Q: What does r2SCAN on HSE06 geometries give for a Sr–Ta defect pair (SrHf–TaHf) in monoclinic HfO2 (space group P2_1/c) (q = -2, S = 1/2, approximately C1 symmetry)?
A: The net spin on all the Hf atoms is 0.11 electrons, the net spin on all the O atoms is 0.26 electrons, the net spin on all the Sr atoms is 0.00 electrons and the net spin on all the Ta atoms is 0.63 electrons.

Task: estimate the RPBE on rescaled r2SCAN geometries result for the Ru-F complex (substitutional Ru and off-center substitutional F on two Al sites) in Al (space group Fm-3m) (supercell of 108 sites, pair distance 3.37 Å, ideal sites 3.99 Å apart, 2 shared host neighbours, F with 3 neighbouring Al) (remark: the same calculation in r2SCAN missed its lab check on indium's pairs in Cu and Ag; may include binding to the vacancy beside F; may not be converged with the k-mesh).
Answer: binding energy (positive if they attract) 0.100 eV